Relaxed structures from a DFT study of interstitial H near the interface of Al2SiO5 on GaN(0001)

They can include metastable forms and reference structures, such as a clean host or a free molecule. Learned potentials proposed many of the starting structures, and made any amorphous part.

A periodic cell (Al30Ga75H5N75O76Si15, net moment 1 μB), relaxed in r2SCAN:
276
Lattice="11.4785 0 0 -0.4415 11.47 0 0.5053 -0.5656 23.5528" pbc="T T T"
N 3.626 0.902 0.034
N 7.254 8.592 0.036
N 1.017 10.118 0.027
N 0.495 1.642 0.056
N 8.115 5.543 0.109
N 10.302 7.837 0.061
N 9.402 10.858 0.074
Ga 8.482 0.707 0.506
Ga 5.413 1.484 0.478
Ga 4.509 4.508 0.534
Ga 3.659 7.516 0.522
Ga 7.622 3.731 0.589
Ga 1.455 5.253 0.589
Ga 9.908 6.003 0.632
Ga 6.724 6.812 0.627
Ga 0.609 8.311 0.644
Ga 5.865 9.817 0.556
Ga 2.841 10.543 0.577
Ga 2.279 2.162 0.668
Ga 10.73 2.99 0.665
Ga 8.953 9.068 0.718
Ga -0.307 11.359 0.714
N 8.492 0.676 2.485
N 5.421 1.441 2.465
N 7.621 3.732 2.54
N 4.524 4.484 2.519
N 3.636 7.547 2.521
N 5.864 9.871 2.523
N 2.777 10.605 2.546
N 2.313 2.181 2.599
N 10.714 2.966 2.605
N 1.456 5.27 2.551
N 9.852 6.031 2.586
N 6.741 6.8 2.585
N 0.584 8.318 2.581
N 8.964 9.088 2.637
N -0.325 11.363 2.633
Ga 6.732 0.178 3.166
Ga 3.666 0.913 3.182
Ga 0.554 1.685 3.249
Ga 8.934 2.453 3.185
Ga 5.846 3.221 3.157
Ga 2.773 3.981 3.187
Ga 11.172 4.756 3.213
Ga 8.068 5.523 3.193
Ga 4.962 6.272 3.16
Ga 1.905 7.042 3.216
Ga 10.296 7.81 3.234
Ga 7.172 8.585 3.206
Ga 4.096 9.327 3.17
Ga 1.026 10.1 3.232
Ga 9.371 10.884 3.226
N 6.733 0.175 5.13
N 3.646 0.921 5.147
N 8.939 2.454 5.139
N 5.845 3.224 5.118
N 2.758 3.979 5.148
N 8.063 5.519 5.149
N 4.959 6.279 5.124
N 4.085 9.341 5.138
N 0.555 1.684 5.197
N 11.162 4.751 5.161
N 1.883 7.05 5.168
N 10.283 7.823 5.182
N 7.17 8.587 5.159
N 1.004 10.111 5.182
N 9.379 10.882 5.173
Ga 11.588 -0.101 5.832
Ga 8.495 0.68 5.797
Ga 5.404 1.448 5.776
Ga 2.327 2.199 5.809
Ga 10.704 2.968 5.789
Ga 7.61 3.729 5.766
Ga 4.523 4.502 5.77
Ga 1.449 5.262 5.795
Ga 9.834 6.029 5.779
Ga 6.719 6.793 5.768
Ga 3.656 7.558 5.79
Ga 0.572 8.332 5.826
Ga 8.938 9.092 5.799
Ga 5.841 9.86 5.789
Ga 2.77 10.61 5.816
N 8.503 0.681 7.748
N 5.388 1.456 7.726
N 10.704 2.971 7.742
N 7.606 3.727 7.723
N 4.509 4.506 7.724
N 1.444 5.27 7.745
N 9.839 6.033 7.724
N 6.709 6.794 7.721
N 3.651 7.559 7.74
N 5.831 9.865 7.745
N 11.573 -0.103 7.8
N 2.312 2.197 7.781
N 0.576 8.352 7.782
N 8.936 9.089 7.755
N 2.754 10.61 7.786
Ga 8.056 5.53 8.309
Ga 6.722 0.193 8.351
Ga 3.647 0.916 8.413
Ga 0.53 1.689 8.398
Ga 8.941 2.468 8.378
Ga 5.826 3.242 8.364
Ga 2.759 3.998 8.394
Ga 11.159 4.754 8.36
Ga 4.948 6.276 8.4
Ga 1.896 7.053 8.394
Ga 10.281 7.82 8.368
Ga 7.159 8.577 8.366
Ga 4.075 9.323 8.43
Ga 9.353 10.863 8.433
Ga 0.996 10.132 8.477
N 8.071 5.546 10.237
N 6.711 0.226 10.276
N 8.948 2.487 10.342
N 5.812 3.261 10.312
N 11.168 4.753 10.313
N 1.896 7.054 10.329
N 10.306 7.812 10.308
N 7.142 8.569 10.308
N 3.637 0.912 10.385
N 0.502 1.687 10.366
N 2.741 4.001 10.366
N 4.934 6.257 10.361
N 4.07 9.298 10.387
N 9.304 10.857 10.416
N 0.977 10.168 10.499
Ga 5.401 1.464 10.946
Ga 2.286 2.201 10.892
Ga 7.595 3.791 10.854
Ga 9.829 6.038 10.854
Ga 6.713 6.777 10.889
Ga 5.844 9.884 10.908
Ga 8.435 0.715 10.983
Ga 10.698 3.003 10.98
Ga 4.5 4.505 11.05
Ga 1.434 5.298 10.963
Ga 0.58 8.319 10.955
Ga 8.908 9.016 11.017
Ga 11.48 -0.068 11.062
Ga 3.639 7.522 11.12
Ga 2.815 10.591 11.124
H 9.015 8.66 12.498
O 5.996 10.361 12.618
O 7.553 3.838 12.702
O 9.781 5.676 12.702
O 6.818 6.412 12.679
O 5.438 1.822 12.806
O 2.225 2.089 12.757
O 0.943 8.181 12.773
O 11.064 0.378 12.918
O 8.329 1.102 12.856
O 11.096 3.159 12.889
O 4.151 4.17 12.922
O 1.18 5.46 12.863
O 3.557 7.088 12.902
O 3.297 10.462 12.897
Al 7.089 2.279 13.43
Al 0.604 1.776 13.52
Al 11.134 4.837 13.482
Al 8.173 5.441 13.5
Al 3.854 2.249 13.615
Al 2.134 6.674 13.796
Al 9.483 0.203 13.918
O 8.118 10.11 14.027
Si 6.43 10.093 14.11
Si 0.532 8.832 14.199
Al 6.334 7.054 14.285
O 1.317 10.219 14.442
Si 2.855 10.812 14.391
Si 4.26 4.778 14.453
O 10.474 8.911 14.496
O 8.112 7.05 14.612
O 5.92 8.661 14.631
O 3.442 0.911 14.673
O 8.712 4.486 14.877
O 5.544 5.609 14.857
Al 8.813 8.647 14.859
O 7.03 2.444 15.102
O 4.06 3.269 15.148
O 2.931 5.529 15.103
O 1.131 7.549 15.098
O 6.446 -0.271 15.18
O 0.761 1.697 15.194
O 11.176 5.241 15.256
O 9.672 0.776 15.506
O 3.526 10.283 15.857
Si 9.739 4.754 16.014
Al 11.548 6.746 16.443
O 8.577 9.235 16.432
Al 0.999 0.786 16.58
Si 6.598 2.43 16.601
Al 5.575 -0.36 16.669
Al 3.537 2.398 16.739
O 10.084 3.357 16.814
O 5.226 1.52 16.853
O 1.754 3.501 16.923
O 9.675 6.115 16.935
O 0.72 10.542 16.872
Al 2.757 5.045 16.966
Al 9.428 1.407 17.056
O 2.625 0.961 17.325
O 6.554 3.856 17.311
O 1.441 6.177 17.424
O 11.119 8.127 17.427
Al 2.614 10.625 17.399
O 7.678 1.57 17.54
Al 11.692 3.231 17.666
O 3.872 6.582 17.696
O 6.687 6.78 17.729
O 3.944 3.86 17.788
Si 8.111 9.71 17.848
O 6.493 10.139 17.79
O 11.281 1.384 17.886
Si 0.352 9.405 17.987
O 9.324 -0.276 18.244
Al 8.413 6.742 18.218
O 1.992 9.043 18.206
O 4.164 10.812 18.242
Si 5.302 6.878 18.524
Al 2.397 7.314 18.457
Al 5.477 4.053 18.651
O 8.409 8.447 18.832
O 11.293 4.125 19.096
O 8.817 5.325 19.245
Al 5.393 10.032 19.22
O 11.201 10.189 19.212
Al 10.708 0.146 19.257
O 9.145 2.566 19.283
O 4.923 8.282 19.27
Al 7.516 1.774 19.42
Si 9.742 4.087 19.606
O 5.37 5.572 19.569
O 6.093 2.82 19.785
O 7.108 0.141 20.025
O 2.077 6.948 20.065
H 3.61 1.262 20.275
O 10.639 0.878 20.91
O 3.84 1.738 21.077
O 5.372 10.003 21.063
O 10.098 3.802 21.239
O 1.692 -0.4 21.276
O 7.774 2.101 21.319
O 1.229 2.595 21.308
O 2.326 4.683 21.267
O 9.397 7.291 21.295
O 6.349 7.497 21.334
O 2.95 9.066 21.341
O 8.054 9.836 21.333
O 0.252 8.618 21.442
O 6.969 4.626 21.482
Al 5.7 5.853 21.508
O 0.271 6 21.462
Si 2.449 6.304 21.486
O 4.069 6.66 21.507
Al 4.617 8.419 21.521
Si 6.773 10.785 21.472
Al 9.502 2.143 21.604
Si 6.425 3.108 21.562
Al 0.415 4.228 21.573
Al 2.96 3.096 21.686
Al 7.935 8.119 21.68
Al 0.808 0.972 21.755
Si 1.528 9.577 21.801
Si 10.88 7.298 21.854
H 4.059 0.407 22.565
H 8.564 4.989 22.64
H 9.905 10.214 22.608
N 7.207 -0.345 23.242
N 6.355 2.702 23.398
N 2.333 6.488 23.356
N 9.503 1.922 23.471
N 3.24 3.341 23.533
N 11.701 4.159 23.52
N 5.507 5.702 23.517
N 4.648 8.721 23.485

A periodic cell (Al30Ga75H5N75O76Si15, charge +1), relaxed in r2SCAN:
276
Lattice="11.4785 0 0 -0.4415 11.47 0 0.5053 -0.5656 23.5528" pbc="T T T"
N 3.577 0.899 0.027
N 7.232 8.593 0.029
N 0.987 10.122 0.036
N 0.463 1.651 0.055
N 2.711 3.94 0.061
N 8.064 5.536 0.061
N 10.273 7.833 0.058
N 9.377 10.859 0.069
Ga 8.457 0.706 0.501
Ga 5.373 1.455 0.497
Ga 7.576 3.72 0.548
Ga 3.626 7.524 0.542
Ga 4.503 4.525 0.594
Ga 1.408 5.288 0.628
Ga 9.87 5.993 0.612
Ga 6.691 6.82 0.622
Ga 5.841 9.81 0.564
Ga 2.806 10.53 0.605
Ga 2.238 2.163 0.697
Ga 10.685 2.994 0.654
Ga 0.575 8.317 0.659
Ga 8.927 9.069 0.722
Ga -0.338 11.363 0.722
N 8.465 0.674 2.474
N 5.39 1.434 2.463
N 7.584 3.725 2.499
N 4.506 4.484 2.541
N 3.61 7.546 2.529
N 5.84 9.866 2.522
N 2.287 2.18 2.609
N 10.684 2.968 2.59
N 1.425 5.277 2.569
N 9.82 6.023 2.562
N 6.717 6.797 2.572
N 0.556 8.318 2.587
N 8.94 9.086 2.633
N 2.75 10.602 2.557
N -0.351 11.365 2.633
Ga 6.71 0.172 3.169
Ga 3.638 0.909 3.2
Ga 8.903 2.453 3.174
Ga 5.826 3.213 3.168
Ga 2.745 3.983 3.201
Ga 11.137 4.755 3.219
Ga 8.039 5.514 3.181
Ga 4.942 6.279 3.177
Ga 1.878 7.048 3.235
Ga 10.267 7.803 3.234
Ga 7.151 8.581 3.209
Ga 4.074 9.325 3.184
Ga 0.996 10.1 3.244
Ga 9.345 10.883 3.229
Ga 0.521 1.687 3.256
N 6.714 0.171 5.126
N 8.918 2.453 5.125
N 5.828 3.218 5.117
N 8.043 5.512 5.133
N 4.942 6.278 5.128
N 4.067 9.338 5.141
N 3.627 0.919 5.152
N 0.533 1.683 5.195
N 2.739 3.978 5.151
N 11.14 4.748 5.158
N 1.864 7.049 5.176
N 10.263 7.817 5.176
N 7.152 8.582 5.155
N 0.983 10.109 5.186
N 9.359 10.879 5.17
Ga 11.568 -0.102 5.836
Ga 8.477 0.679 5.795
Ga 5.387 1.442 5.781
Ga 2.306 2.197 5.816
Ga 10.682 2.966 5.79
Ga 7.593 3.726 5.769
Ga 4.506 4.499 5.776
Ga 1.427 5.26 5.801
Ga 9.812 6.025 5.78
Ga 6.704 6.788 5.77
Ga 3.638 7.556 5.8
Ga 0.551 8.329 5.832
Ga 8.92 9.088 5.8
Ga 5.824 9.855 5.792
Ga 2.751 10.606 5.824
N 8.491 0.678 7.742
N 5.377 1.452 7.725
N 10.691 2.967 7.738
N 7.595 3.723 7.718
N 4.497 4.501 7.724
N 1.431 5.265 7.744
N 9.826 6.028 7.72
N 6.699 6.788 7.718
N 3.64 7.554 7.743
N 5.821 9.859 7.743
N 11.562 -0.106 7.798
N 2.3 2.194 7.78
N 0.563 8.347 7.783
N 8.926 9.084 7.75
N 2.743 10.605 7.786
Ga 6.711 0.186 8.348
Ga 8.046 5.525 8.311
Ga 3.635 0.912 8.412
Ga 0.517 1.687 8.398
Ga 8.93 2.464 8.376
Ga 5.816 3.238 8.364
Ga 2.747 3.995 8.396
Ga 11.146 4.75 8.362
Ga 4.939 6.271 8.403
Ga 1.885 7.048 8.396
Ga 10.269 7.814 8.37
Ga 7.149 8.571 8.365
Ga 4.065 9.318 8.432
Ga 9.343 10.857 8.43
Ga 0.985 10.127 8.478
N 8.068 5.54 10.237
N 6.705 0.217 10.272
N 8.942 2.482 10.337
N 5.809 3.255 10.31
N 11.162 4.746 10.313
N 1.893 7.046 10.33
N 10.303 7.805 10.308
N 7.139 8.561 10.305
N 3.632 0.907 10.38
N 0.498 1.683 10.362
N 2.736 3.995 10.364
N 4.933 6.251 10.36
N 4.065 9.292 10.387
N 9.304 10.848 10.41
N 0.975 10.161 10.495
Ga 5.397 1.457 10.938
Ga 2.283 2.195 10.89
Ga 7.592 3.786 10.852
Ga 9.825 6.031 10.857
Ga 6.712 6.771 10.893
Ga 5.84 9.875 10.904
Ga 8.433 0.705 10.966
Ga 10.693 2.997 10.98
Ga 4.496 4.499 11.044
Ga 1.429 5.292 10.962
Ga 0.578 8.313 10.953
Ga 8.904 9.009 11.013
Ga 11.481 -0.073 11.053
Ga 3.637 7.515 11.118
Ga 2.811 10.587 11.12
H 9.017 8.651 12.494
O 6.008 10.334 12.615
O 7.563 3.827 12.701
O 9.786 5.668 12.706
O 6.832 6.405 12.682
O 8.342 1.08 12.837
O 5.447 1.808 12.8
O 2.233 2.078 12.755
O 0.963 8.18 12.768
O 11.084 0.365 12.91
O 11.098 3.151 12.888
O 4.158 4.159 12.916
O 1.183 5.452 12.865
O 3.571 7.075 12.901
O 3.307 10.475 12.891
Al 7.104 2.257 13.405
Al 0.611 1.772 13.518
Al 11.137 4.828 13.485
Al 8.182 5.425 13.505
Al 3.863 2.241 13.605
Al 2.146 6.663 13.79
Al 9.501 0.178 13.886
O 8.135 10.09 14.025
Si 6.448 10.076 14.105
Si 0.551 8.827 14.195
Al 6.348 7.045 14.286
Si 4.276 4.771 14.444
O 1.334 10.215 14.448
Si 2.87 10.812 14.387
O 10.494 8.892 14.495
O 8.125 7.033 14.621
O 5.938 8.65 14.647
O 3.457 0.911 14.682
O 8.733 4.471 14.884
O 5.559 5.599 14.858
Al 8.832 8.63 14.855
O 7.092 2.408 15.079
O 4.092 3.259 15.14
O 2.945 5.512 15.101
O 1.155 7.545 15.094
O 6.472 -0.278 15.168
O 0.78 1.727 15.196
O 11.183 5.241 15.266
O 9.724 0.749 15.47
O 3.55 10.281 15.851
Si 9.751 4.752 16.026
Al 0.092 6.749 16.43
O 8.615 9.216 16.436
Al 5.599 -0.378 16.649
Al 1.047 0.807 16.569
Si 6.661 2.422 16.571
Al 3.603 2.385 16.72
O 5.292 1.517 16.851
O 10.099 3.363 16.856
O 0.745 10.563 16.876
Al 9.49 1.386 17.004
O 1.779 3.503 16.964
Al 2.78 5.039 16.957
O 9.684 6.103 16.961
O 2.669 0.971 17.319
O 6.639 3.861 17.261
O 1.452 6.164 17.417
O 11.149 8.131 17.422
Al 2.642 10.631 17.394
O 7.758 1.577 17.517
Al 11.716 3.239 17.691
O 3.878 6.587 17.684
O 6.694 6.759 17.729
O 4.008 3.857 17.764
Si 8.134 9.692 17.844
O 6.519 10.127 17.775
O 11.299 1.385 17.882
Si 0.382 9.411 17.976
Al 8.419 6.73 18.216
O 2.02 9.048 18.19
O 4.195 10.814 18.23
O 9.347 -0.29 18.251
Al 2.397 7.315 18.435
Si 5.303 6.885 18.511
Al 5.562 4.086 18.585
O 8.416 8.43 18.838
Al 10.743 0.139 19.241
O 11.312 4.096 19.16
Al 5.416 10.031 19.208
O 11.243 10.189 19.217
O 8.798 5.297 19.268
O 4.938 8.285 19.265
Al 7.546 1.708 19.358
O 9.153 2.538 19.4
Si 9.745 4.079 19.633
O 5.365 5.572 19.552
O 6.134 2.761 19.68
O 7.074 0.1 19.997
O 2.052 6.956 20.04
H 4.551 2.136 20.394
O 10.673 0.883 20.899
O 5.34 10.005 21.069
O 1.758 -0.375 21.297
O 7.716 2.003 21.328
O 4.498 2.435 21.321
O 1.368 2.548 21.287
O 10.098 3.808 21.271
O 2.315 4.713 21.276
O 9.382 7.271 21.292
O 6.339 7.49 21.336
O 8.037 9.834 21.328
O 0.216 8.648 21.45
O 2.916 9.034 21.353
Al 9.474 2.127 21.55
Al 0.419 4.236 21.542
O 6.641 4.473 21.48
Al 5.637 5.888 21.503
O 0.291 6.027 21.468
Si 2.389 6.349 21.485
O 4.026 6.672 21.497
Al 4.588 8.427 21.531
Si 6.749 10.77 21.475
Si 6.345 2.92 21.556
Al 7.926 8.117 21.678
Al 0.811 0.96 21.759
Al 2.936 3.197 21.823
Si 1.511 9.583 21.814
Si 10.864 7.312 21.857
H 4.012 0.297 22.562
H 8.556 5 22.594
H 9.886 10.212 22.603
N 7.175 -0.353 23.24
N 9.464 1.919 23.433
N 6.276 2.667 23.366
N 2.304 6.505 23.364
N 11.688 4.154 23.492
N 5.468 5.708 23.517
N 4.621 8.725 23.489

A periodic cell (Al30Ga75H5N75O76Si15, charge -1), relaxed in r2SCAN:
276
Lattice="11.4785 0 0 -0.4415 11.47 0 0.5053 -0.5656 23.5528" pbc="T T T"
N 2.747 3.908 0.017
N 7.258 8.593 0.043
N 1.017 10.12 0.027
N 3.629 0.909 0.051
N 0.487 1.646 0.063
N 8.112 5.547 0.115
N 10.31 7.834 0.062
N 9.4 10.861 0.077
Ga 8.481 0.722 0.494
Ga 5.414 1.503 0.495
Ga 3.662 7.519 0.52
Ga 10.715 2.991 0.649
Ga 7.606 3.732 0.584
Ga 4.511 4.509 0.561
Ga 1.47 5.24 0.582
Ga 9.91 5.995 0.62
Ga 6.722 6.812 0.628
Ga 0.618 8.308 0.642
Ga 5.868 9.824 0.552
Ga 2.844 10.552 0.57
Ga 2.272 2.176 0.656
Ga 8.959 9.067 0.712
Ga -0.307 11.365 0.707
N 8.493 0.679 2.486
N 5.421 1.438 2.491
N 3.638 7.552 2.53
N 5.867 9.873 2.527
N 2.776 10.606 2.549
N 2.311 2.181 2.606
N 10.711 2.966 2.602
N 7.628 3.735 2.554
N 4.524 4.492 2.557
N 1.457 5.273 2.56
N 9.852 6.032 2.585
N 6.744 6.802 2.595
N 0.586 8.319 2.583
N 8.967 9.089 2.636
N -0.325 11.363 2.633
Ga 6.734 0.179 3.166
Ga 3.663 0.916 3.18
Ga 0.553 1.687 3.24
Ga 8.934 2.456 3.182
Ga 5.85 3.225 3.156
Ga 2.771 3.98 3.187
Ga 11.173 4.755 3.203
Ga 8.071 5.523 3.189
Ga 4.963 6.278 3.165
Ga 1.906 7.041 3.213
Ga 10.298 7.809 3.227
Ga 7.175 8.586 3.2
Ga 4.097 9.33 3.165
Ga 1.027 10.101 3.225
Ga 9.371 10.887 3.217
N 6.736 0.174 5.136
N 8.941 2.453 5.144
N 5.847 3.223 5.128
N 4.961 6.283 5.135
N 4.087 9.342 5.141
N 3.645 0.921 5.153
N 0.554 1.683 5.196
N 2.757 3.978 5.156
N 11.162 4.75 5.16
N 8.064 5.52 5.154
N 1.883 7.051 5.172
N 10.285 7.823 5.181
N 7.172 8.588 5.161
N 1.004 10.111 5.182
N 9.38 10.881 5.171
Ga 11.589 -0.101 5.824
Ga 8.498 0.679 5.793
Ga 5.405 1.448 5.771
Ga 2.327 2.198 5.806
Ga 10.705 2.968 5.783
Ga 7.611 3.729 5.763
Ga 4.524 4.502 5.766
Ga 1.448 5.261 5.79
Ga 9.836 6.028 5.773
Ga 6.721 6.794 5.765
Ga 3.656 7.559 5.787
Ga 0.573 8.332 5.82
Ga 8.94 9.091 5.792
Ga 5.842 9.859 5.785
Ga 2.771 10.611 5.812
N 8.505 0.679 7.748
N 5.388 1.455 7.727
N 10.705 2.969 7.741
N 7.608 3.725 7.724
N 4.51 4.505 7.726
N 1.444 5.268 7.744
N 9.84 6.031 7.723
N 6.71 6.792 7.723
N 3.651 7.557 7.741
N 5.832 9.863 7.745
N 11.573 -0.105 7.797
N 2.313 2.195 7.784
N 0.576 8.35 7.781
N 8.937 9.087 7.752
N 2.755 10.607 7.786
Ga 6.723 0.191 8.344
Ga 8.058 5.528 8.305
Ga 3.648 0.914 8.41
Ga 0.53 1.687 8.393
Ga 8.943 2.467 8.373
Ga 5.827 3.241 8.36
Ga 2.76 3.997 8.39
Ga 11.16 4.752 8.356
Ga 4.949 6.274 8.397
Ga 1.896 7.051 8.389
Ga 10.281 7.817 8.362
Ga 7.16 8.575 8.361
Ga 4.076 9.32 8.425
Ga 9.355 10.86 8.428
Ga 0.997 10.13 8.472
N 8.072 5.543 10.236
N 6.713 0.224 10.27
N 8.949 2.485 10.339
N 5.812 3.259 10.31
N 11.168 4.749 10.31
N 1.896 7.049 10.326
N 10.306 7.808 10.303
N 7.143 8.565 10.306
N 3.639 0.906 10.387
N 0.502 1.684 10.362
N 2.741 3.998 10.363
N 4.935 6.254 10.36
N 4.071 9.293 10.381
N 9.306 10.851 10.412
N 0.978 10.164 10.494
Ga 5.404 1.461 10.942
Ga 2.287 2.198 10.887
Ga 7.596 3.788 10.853
Ga 9.83 6.034 10.852
Ga 6.714 6.773 10.887
Ga 0.58 8.316 10.947
Ga 5.844 9.881 10.9
Ga 8.437 0.711 10.974
Ga 10.699 3 10.978
Ga 4.499 4.502 11.049
Ga 1.433 5.294 10.961
Ga 8.909 9.011 11.011
Ga 11.482 -0.071 11.057
Ga 3.638 7.518 11.117
Ga 2.816 10.582 11.122
H 9.013 8.645 12.49
O 5.991 10.368 12.607
O 2.221 2.091 12.749
O 7.559 3.832 12.701
O 9.783 5.674 12.7
O 6.82 6.403 12.675
O 8.335 1.095 12.844
O 5.444 1.82 12.802
O 0.936 8.172 12.763
O 11.068 0.372 12.911
O 11.091 3.154 12.886
O 4.148 4.163 12.918
O 1.175 5.45 12.862
O 3.551 7.077 12.896
O 3.291 10.407 12.891
Al 7.096 2.27 13.427
Al 0.604 1.773 13.518
Al 11.129 4.829 13.49
Al 8.177 5.436 13.501
Al 3.853 2.237 13.609
Al 2.131 6.661 13.794
Al 9.485 0.194 13.907
O 8.116 10.102 14.01
Si 6.428 10.089 14.098
Si 0.526 8.821 14.19
Al 6.331 7.044 14.282
O 1.311 10.205 14.439
Si 2.854 10.785 14.383
Si 4.254 4.764 14.454
O 10.468 8.901 14.477
O 3.448 0.883 14.634
O 8.108 7.043 14.608
O 5.916 8.653 14.607
O 5.538 5.601 14.847
O 8.728 4.485 14.873
Al 8.81 8.642 14.851
O 7.068 2.417 15.098
O 4.053 3.252 15.139
O 2.925 5.519 15.1
O 1.125 7.539 15.087
O 6.446 -0.279 15.167
O 0.768 1.703 15.189
O 11.18 5.236 15.261
O 9.68 0.767 15.491
O 3.526 10.272 15.85
Si 9.744 4.751 16.024
Al 11.544 6.752 16.448
O 8.576 9.241 16.417
Al 1.019 0.822 16.592
Si 6.631 2.447 16.599
Al 5.589 -0.357 16.666
O 5.257 1.531 16.84
Al 3.578 2.413 16.764
O 10.078 3.357 16.83
O 9.68 6.122 16.933
O 0.732 10.574 16.877
Al 9.437 1.38 17.047
O 1.735 3.515 16.955
Al 2.742 5.056 16.969
O 6.556 3.902 17.239
O 2.653 0.979 17.305
O 1.443 6.2 17.427
O 11.121 8.156 17.398
Al 2.627 10.637 17.396
O 7.713 1.614 17.556
Al 11.677 3.245 17.705
O 3.959 3.904 17.748
O 3.878 6.628 17.685
O 6.693 6.819 17.703
Si 8.116 9.72 17.836
O 6.503 10.156 17.77
O 11.28 1.396 17.894
Si 0.354 9.426 17.98
O 9.341 -0.269 18.222
Al 8.41 6.756 18.219
O 1.99 9.059 18.207
O 4.179 10.814 18.224
Si 5.312 6.918 18.514
Al 2.406 7.333 18.463
Al 5.501 4.096 18.607
O 8.423 8.464 18.823
O 11.269 4.158 19.11
Al 5.419 10.084 19.234
O 11.193 10.195 19.207
Al 10.703 0.155 19.279
O 8.809 5.349 19.251
O 4.951 8.32 19.271
O 9.126 2.587 19.396
Al 7.481 1.796 19.462
O 5.385 5.607 19.537
O 6.074 2.835 19.682
Si 9.733 4.122 19.662
O 7.116 0.111 19.994
O 2.095 6.941 20.065
H 3.16 0.901 20.639
O 10.614 0.894 20.918
O 3.764 1.541 21.031
O 5.375 10.017 21.081
O 1.651 -0.395 21.282
O 7.647 2.085 21.344
O 1.288 2.597 21.287
O 10.11 3.833 21.279
O 2.38 4.664 21.302
O 9.413 7.292 21.299
O 6.354 7.485 21.341
O 2.955 9.096 21.333
O 8.05 9.835 21.343
O 0.266 8.605 21.437
O 6.961 4.603 21.478
Al 5.691 5.826 21.509
O 0.31 5.985 21.477
Si 2.458 6.284 21.489
O 4.074 6.675 21.51
Al 4.624 8.425 21.516
Si 6.775 10.799 21.481
Al 9.412 2.177 21.559
Al 3.293 3.123 21.649
Si 6.208 3.147 21.556
Al 0.489 4.188 21.586
Al 7.938 8.112 21.686
Al 0.802 1.019 21.756
Si 1.526 9.583 21.8
Si 10.901 7.281 21.853
H 4.077 0.44 22.578
H 8.536 4.976 22.645
H 9.906 10.222 22.61
N 7.205 -0.344 23.255
N 9.487 1.932 23.449
N 2.342 6.489 23.367
N 6.355 2.712 23.48
N 11.711 4.157 23.534
N 5.508 5.707 23.539
N 4.649 8.726 23.489
